Simulation summary

r2SCAN run on PbWF6 (R-3) finished: ΔEf = -2.43 eV atom⁻¹
TASK run on CaGa2SiN4 (I-42m) finished: directionally averaged hole effective mass (harmonic mean) = 1.035 m₀
MACE-MPA-0 (machine-learned potential) run on RuCo₂Ni₂ (R3̄m), biaxially strained by +1.6% in the (0001) plane, cell otherwise fixed (remark: without LO-TO splitting) finished: highest-frequency Γ mode without LO–TO splitting = 233 cm-1
HSE06 run on Na₂GeBr₃Cl (Amm2) finished: ΔEf = -1.31 eV atom⁻¹
PET-OMAD-S (machine-learned potential) run on Cd₃HgS₄ (P3m1) finished: cell volume per atom = 24.9 Å3/atom
HSEsol run on Co2ZnGe2 (P-3m1) finished: computed VBM–CBM gap = 0.00 eV
LDA run on BaMgBiH (P4/nmm) (remark: doubtful: it includes the strain energy of another functional's geometry) finished: ΔEf = -0.71 eV atom⁻¹
PBEsol run on Sr₂IrZn (R3m) finished: electronic DOS in a window of about ±0.2 eV centered on the Fermi energy = 0.717 states/eV per atom, Hill shear modulus = 10.71 GPa, E_VRH = 28.28 GPa, elastic stiffness constant C11 = 77.88 GPa, elastic stiffness constant C12 = 38.83 GPa, elastic stiffness constant C13 = 8.77 GPa
r2SCAN run on Mo₂Ru₃Al₂Rh (Amm2) finished: EPC constant λ = 0.672, electron MFP at 300 K = 4.552 nm
MACE-MPA-0 (machine-learned potential) run on AgCuZnGeTe4 (I-4), -1.5% biaxial strain in the (001) plane (remark: without LO-TO splitting) finished: highest-frequency Γ mode without LO–TO splitting = 194 cm-1
PET-OMAD-S (machine-learned potential) run on MgSrRh4 (F-43m) (remark: without LO-TO splitting) finished: highest-frequency Γ mode without LO–TO splitting = 278 cm-1
PBEsol run on CdMg₂STe₂ (C222) finished: min. optical phonon freq. at Γ (imag. as negative) = 14.39 cm-1
r2SCAN run on Rb₅AuI₄ (I4/mmm) (remark: without LO-TO splitting) finished: highest-frequency Γ mode without LO–TO splitting = 91 cm-1
PBEsol run on Ba₂MgS₂Cl₂ (I4/mmm) finished: incompressibility = 42 GPa
CAM-B3LYP+SOC run on Sb2O5 (Fdd2) finished: computed VBM–CBM gap = 5.68 eV [lab value: Sb2O5 (phase not stated): band gap = 3.0 eV (anodic passive film on the metal)]
GFN1-xTB (tight binding) run on Ti₂Se₃ (R3̄c), biaxially strained by +0.5% in the (0001) plane finished: electronic DOS in a window of about ±0.2 eV centered on the Fermi energy = 4.010 states/eV per atom, strain energy per atom = 0.310 meV/atom, average in-plane normal stress (+ tensile, − compressive) = 0.532 GPa
HSE06 run on MgZr₃As (Pm3̄m) finished: incompressibility = 94 GPa
r2SCAN run on SrAg₂PbS₄ (I4̄2m) finished: ΔEf = -0.75 eV atom⁻¹
PET-OMat-S (machine-learned potential) run on CoNiTe₄ (P2₁/c) finished: cell volume per atom = 21.4 Å3/atom
HISS run on Nb₂Mn (I4/mcm) finished: min. optical phonon freq. at Γ (imag. as negative) = 82.51 cm-1
PBEsol run on Pd₃Cu (P6₃/mmc) (remark: without LO-TO splitting) finished: highest-frequency Γ mode without LO–TO splitting = 249 cm-1
LDA run on SbNbO₄ (I4₁/a) finished: computed VBM–CBM gap = 1.87 eV [lab value: SbNbO4 (Pna21): band gap = 3.1 eV (powder)]
MN15 run on InAlN2 (P3m1), at 6 GPa finished: computed VBM–CBM gap = 3.86 eV [lab value: Al0.5In0.5N (alloy, wurtzite, P63mc): optical gap = 2.56 eV (film, sputtered on sapphire, degenerate n-type 10^20-10^21 cm-3, Burstein-Moss shifted)]
r2SCAN run on HfPtNiZn (F-43m), -1% biaxial strain in the (111) plane finished: computed VBM–CBM gap = 0.00 eV